At the HSE06 on r2SCAN geometries level, an O atom (bonded to 2 Ga and 1 Zn at 1.79 to 1.96 Å) in gallium zinc oxide (amorphous, 2 Ga per 1 Zn) (pristine structure from quench run 4) (remark: such values missed their lab check; a learned potential made the glass) shows a ¹⁷O NMR quadrupolar coupling parameter C_Q of 5.63 MHz.

According to r2SCAN, an O atom (bonded to 3 In at 2.05 to 2.15 Å) in indium gallium oxide (amorphous, 2 In per 1 Ga) (pristine structure from quench run 7) (remark: such values missed their lab check; a learned potential made the glass) has a ¹⁷O NMR quadrupolar coupling parameter C_Q of 3.66 MHz and an asymmetry parameter η of the electric field gradient tensor of 0.66.

At the r2SCAN level, an O atom (bonded to 2 Ga and 2 Zn; to 2 Ga and 1 Zn without the defect; 3.00 Å from the defect) at an O vacancy (charge +2; the missing O was bonded to 2 Ga and 1 Zn; nearest metals Ga at 2.0 Å, Ga at 2.1 Å, Zn at 2.1 Å, Ga at 2.2 Å and Ga at 3.2 Å) in gallium zinc oxide (amorphous, 1 Ga per 1 Zn) (remark: such values missed their lab check; a learned potential made the glass; includes a lasting rearrangement of the glass) shows a ¹⁷O NMR quadrupolar coupling parameter C_Q of 3.44 MHz and an asymmetry parameter η of the electric field gradient tensor of 0.38.

At the HSE06 on r2SCAN geometries level, an O atom (bonded to 3 In and 1 Zn at 2.03 to 2.22 Å) in amorphous indium gallium zinc oxide with an atomic ratio of In:Ga:Zn = 3:2:1 (pristine structure from quench run 5) (remark: such values missed their lab check; a learned potential made the glass) shows a ¹⁷O NMR quadrupolar coupling parameter C_Q of -2.39 MHz.